Crystal; Symmetry; Theory; Remark; Result
SrCaNi(PO4)2; P-1; HSE06; -; calculated min. direct gap 4.97 eV
AuO; C2/m; r²SCAN+rVV10; -; "calculated min. direct gap 0.66 eV; calculated band gap including spin-orbit coupling 0.18 eV"
Ga2Ge2O7; P21/c; HSE06; -; "calculated min. direct gap 4.55 eV; calculated band gap including spin-orbit coupling 4.55 eV"
MgSb2H2F14; Pnma; HSE06; -; "calculated min. direct gap 7.30 eV; calculated band gap including spin-orbit coupling 7.30 eV; calculated smallest same-k valence-to-conduction gap with SOC 7.30 eV"
tetragonal zircon BiVO4; I41/amd; HSE06; -; "calculated min. direct gap 3.74 eV; calculated band gap including spin-orbit coupling 3.47 eV; calculated smallest same-k valence-to-conduction gap with SOC 3.47 eV"
NdCuOSe; P4/nmm; r²SCAN; 4f levels left out; calculated min. direct gap 1.86 eV
Ag2SnGeSe4; Pmn21; r²SCAN+rVV10; -; "calculated min. direct gap 1.31 eV; calculated band gap including spin-orbit coupling 1.10 eV"
Al10Si2O19; Pm; HSE06; -; "calculated min. direct gap 5.80 eV; calculated band gap including spin-orbit coupling 5.79 eV"
Rb2TaBr5Cl; I4mm; r²SCAN+rVV10; -; "calculated min. direct gap 0.45 eV; calculated band gap including spin-orbit coupling 0.42 eV"
KHfON; Pca21; HSE06; -; "calculated min. direct gap 4.30 eV; calculated band gap including spin-orbit coupling 4.30 eV; calculated smallest same-k valence-to-conduction gap with SOC 4.30 eV"
CsLi3Np2S6; C2/m; HSE06; -; calculated min. direct gap 2.16 eV
BaLa2Te4; Cmcm; HSE06; -; "calculated min. direct gap 1.57 eV; calculated band gap including spin-orbit coupling 1.08 eV; calculated smallest same-k valence-to-conduction gap with SOC 1.46 eV"